Compound; Symmetry; System; Theory; Remark; Result; expt.
Ba3SSe2; P-3m1; +1% biaxial strain in the (11-20) plane; DFT-PBEsol; -; volume per atom 34.5 Å3/atom; -
Al5ZnLu6; Cmmm; -; PET-OMat-S (machine-learned potential); -; lowest zone-center optical phonon frequency (negative if imaginary) 31.01 cm⁻¹; -
TaCrIr6; P4/mmm; -; MS2; -; magnetic moment 0.19 μ_B/atom; -
HfMnCu2S4; Fmm2; -; HISS; -; magnetic moment 0.00 μ_B/atom; -
Au3Sn; Fm-3m; -; DFT-PBEsol; -; lowest zone-center optical phonon frequency (negative if imaginary) 79.46 cm⁻¹; -
Pt3ReY2Si4; P-4m2; +3% biaxial strain in the (001) plane; r²SCAN+SOC; -; volume per atom 17.6 Å3/atom; -
PdNb2; P4/nmm; -; r²SCAN+rVV10; -; DOS near E_F (about ±0.2 eV) 0.797 states/eV per atom; -
CFN; P4/nmm; -; rVV10; -; calculated minimum direct band gap 5.295 eV; -
MgHg3Se4; C2/m; -; DFT-PBEsol; -; volume per atom 23.3 Å3/atom; -
BiCaAsO6; P312; -; vdW-DF; -; average electron effective mass 0.44 m₀; -
AuGaS2; I-42d; -; DFT-r2SCAN; -; average electron effective mass 0.08 m₀; -
ordered Cd0.5Hg0.5MnS2; I-42m; -; MACE-MPA-0 (machine-learned potential); -; "single-crystal elastic constant C44 19.32 GPa; VRH Poisson's ratio 0.379; polycrystalline P-wave velocity 3.802 km s⁻¹; isotropic aggregate V_S 1.679 km s⁻¹; Debye temperature (elastic) 195.4 K"; -
NiFe2Se4; C2/m; -; DFT-r2SCAN; doubtful; volume per atom 17.8 Å3/atom; -
NiAs-type BaO; P63/mmc; -; r²SCAN+D4; -; average electron effective mass 0.55 m₀; BaO (phase not stated): electron mass 0.59 m_e (600 K, Hall mobility)
Sn2Rh3Ca; P6/mmm; -; PET-MAD-S 1.6 (machine-learned potential); without LO-TO splitting; top zone-centre optical mode 252 cm⁻¹; -
ordered SrHf0.5Ti0.5O3; P4/mmm; at 2.5 GPa; r²SCAN+D3(BJ)-ATM; -; volume per atom 12.7 Å3/atom; -